Calculated properties

Q: What does r2SCAN+U give for CuAm2S2O14Te2 (P-1)?
A: The mean Bader basin volume (Cu) is 9.0 Å³, the mean Bader basin volume (Am) is 17.5 Å³, the mean Bader basin volume (Te) is 18.3 Å³, the mean Bader basin volume (S) is 3.6 Å³ and the mean Bader basin volume (O) is 14.9 Å³.

Task: estimate the r2SCAN+rVV10 result for CrAuTe2 (R-3m).
Answer: log moment slope with log volume 0.68 and hydrostatic bulk modulus 47.1 GPa

Task: estimate the r2SCAN result for Bi2Pd4Ca3 (C2/m).
Answer: resistivity times mean free path along worst axis 272 ×10⁻¹⁶ Ω m²

Q: What does r2SCAN give for YTaCo4B4 (P4/mmm) (remark: metallic, and in good metals electrons carry most of the heat)?
A: The bulk over shear modulus is 1.37, the longitudinal sound speed is 6.80 km/s, the transverse sound speed is 4.13 km/s, the mean sound speed is 4.57 km/s, the Debye temperature is 620 K and the minimum lattice thermal conductivity is 1.7 W/(m K).

Q: What does r2SCAN give for In5IrLa (P4/mmm)?
A: The interband ε2 (0.5 eV) is 44, the interband ε2 (0.75 eV) is 36, the interband ε2 (1 eV) is 29, the interband ε2 (1.25 eV) is 25, the interband ε2 (1.5 eV) is 22 and the interband ε2 (2 eV) is 21.

Q: What does r2SCAN+rVV10 give for GdOBr (P4/nmm)?
A: The shear modulus is 29.8 GPa, the Young's modulus is 71.6 GPa, the Poisson ratio is 0.20, the density is 6.89 g/cm³, the hydrostatic bulk modulus is 24.9 GPa and the universal anisotropy index is 4.0.

Q: What does r2SCAN give for Zn3Au4Ba2Ge (P-4m2)?
A: The elastic constant (C11) is 108 GPa, the elastic constant (C12) is 37.9 GPa, the elastic constant (C13) is 57.8 GPa, the elastic constant (C33) is 95.6 GPa, the elastic constant (C44) is 23.4 GPa and the elastic constant (C66) is 8.4 GPa.

Q: What does r2SCAN give for Ir6MnRe (P4/mmm)?
A: The states at Fermi level with spin-orbit coupling is 0.63 per eV per atom.

Q: What does r2SCAN+rVV10 give for Hg2MgTe3 (Cmc21)?
A: The electrons per atom (filled shells, Hg 5d) is 10, the band centre from the valence band top (filled shells, Hg 5d) is -6.73 eV, the electrons per atom (filled shells, Te 5s) is 1.9, the band centre from the valence band top (filled shells, Te 5s) is -10.97 eV, the electrons per atom (filled shells, Te 5p) is 5.0 and the band centre from the valence band top (filled shells, Te 5p) is -2.08 eV.

Q: What does r2SCAN+U give for CaFe2P2O8 (C2/c)?
A: The other spins edge below the valence band top is 0.04 eV and the other spins edge above the conduction band bottom is 0.12 eV.

Task: estimate the r2SCAN result for InAu3 (P63/mmc).
Answer: permittivity at 633 nm (ε1) -7.4 and permittivity at 633 nm (ε2) 11

Task: estimate the r2SCAN result for Pt4CaSi2 (P42/mnm).
Answer: colour CIELAB (L*) 80, colour CIELAB (a*) -3, colour CIELAB (b*) 5 and colour CIELAB (C*) 6